DFT results

orthorhombic Li2Mg(100) (space group No. 63), 4.9 Å film; r2SCAN+D3(BJ); calculated band gap 0.0 eV
TiV3Co8Sn4 (space group Pm-3m); WC; average DOS within approximately ±0.4 eV of the Fermi level 0.963 states/eV per atom; electron spin polarization in an energy window around E_F 20.03 %; largest local spin magnetic moment μ_spin 0.990 μB